| compound | space group | method | result |
|---|---|---|---|
| Ta2Fe | P-3m1 | r²SCAN | (ρλ)_max (worst transport axis) 17.3 ×10⁻¹⁶ Ω m² |
| Ta3AlC | Cmcm | r²SCAN | (ρλ)_max (worst transport axis) 39.9 ×10⁻¹⁶ Ω m² |
| BaMg2Zn2Ge2 | R-3m | r²SCAN | (ρλ)_max (worst transport axis) 42.1 ×10⁻¹⁶ Ω m² |
| Sc2AgIn | P4/mmm | r²SCAN | (ρλ)_max (worst transport axis) 15.8 ×10⁻¹⁶ Ω m² |
| BaMg6Au4 | P-6m2 | r²SCAN | (ρλ)_max (worst transport axis) 29.2 ×10⁻¹⁶ Ω m² |
| RhInGa | Pnma | r²SCAN | (ρλ)_max (worst transport axis) 23.5 ×10⁻¹⁶ Ω m² |
| CaC | C2/m | r2SCAN+rVV10 | (ρλ)_max (worst transport axis) 67.6 ×10⁻¹⁶ Ω m² |
| Co5Ni4Rh | P1 | r²SCAN | (ρλ)_max (worst transport axis) 10.7 ×10⁻¹⁶ Ω m²; current spin polarisation P 67 % |
| Mg2Zn15Ga2 | R-3m | r²SCAN | (ρλ)_max (worst transport axis) 15.5 ×10⁻¹⁶ Ω m² |
| Pd7InSn2 | I4/mmm | r²SCAN | (ρλ)_max (worst transport axis) 16.3 ×10⁻¹⁶ Ω m² |
| Sc5Ru4Al | P4/mmm | r²SCAN | (ρλ)_max (worst transport axis) 15.9 ×10⁻¹⁶ Ω m² |
| V2Rh3Ir3 | Pmmm | r²SCAN | (ρλ)_max (worst transport axis) 11.6 ×10⁻¹⁶ Ω m² |
| Zr3Fe2Pd | P4/mmm | r²SCAN | (ρλ)_max (worst transport axis) 60.7 ×10⁻¹⁶ Ω m² |
| HgSnSe | Cmcm | r2SCAN+rVV10 | (ρλ)_max (worst transport axis) 304 ×10⁻¹⁶ Ω m² |
| USb | R-3m | r2SCAN+rVV10 | (ρλ)_max (worst transport axis) 60.0 ×10⁻¹⁶ Ω m²; current spin polarisation P -12 % |
| Bi2Te3-type In2Te3 | R-3m | r2SCAN+rVV10 | (ρλ)_max (worst transport axis) 74.3 ×10⁻¹⁶ Ω m² |